DFT results

Within hybrid DFT (HSE06), Mo6SnPb (P4/mmm) is found to have a B_0 of 228 GPa.
Within MACE-MPA-0 (machine-learned potential), Sc4Al3Ge (Pmm2, #25) is found to have a B_0 of 70 GPa.
Within DFT (r2SCAN), Sc2SbAs (R-3m) is found to have a B_0 of 80 GPa.
Within DFT-PBEsol, RbBi2 (Fd-3m, #227) is found to have a B_0 of 34 GPa.
Fe2AuPdNi4 (P4/mmm, #123) was studied in SevenNet-0 (machine-learned potential), where its B_0 equals 124 GPa.
Sc2Rh4ZnAl (P4/mmm, #123) was studied in MACE-MPA-0 (machine-learned potential), where its B_0 equals 164 GPa.
Ta3Fe5 (R32, #155) was studied in MACE-MPA-0 (machine-learned potential), where its B_0 equals 181 GPa.
Within DFT-PBEsol, GdPt3Ge (P4mm, #99) (on the lattice of ScPt3Ge) is found to have a B_0 of 151 GPa.
Ir2BC3 (Fmm2, #42) was studied in DFT-PBEsol (remark: doubtful), where its B_0 equals 318 GPa.
In the lab, CdSe (P63mc) shows a bulk modulus of 54 GPa (polycrystal, 298 K). CdSe (R-3m, #166) was studied in r2SCAN+D3(BJ), where its B_0 equals 29 GPa.
Within SevenNet-0 (machine-learned potential), CrFeCo4Al2 (R-3m, #166) is found to have a B_0 of 183 GPa.
Within DFT-PBEsol, Rb2GeSe2O8 (R-3m) is found to have a B_0 of 44 GPa.
TiSnSe2Te2 (P2/m) was studied in DFT (LDA), where its B_0 equals 40 GPa.
Within DFT-PBEsol, TaCoNiAl5 (Pmm2, #25) is found to have a B_0 of 148 GPa.
ordered LiIn0.5Ga0.5SeTe (C2, #5) was studied in SevenNet-l3i5 (machine-learned potential), where its B_0 equals 28 GPa.
UPt4B (P6/mmm, #191) was studied in MACE-MPA-0 (machine-learned potential), where its B_0 equals 200 GPa.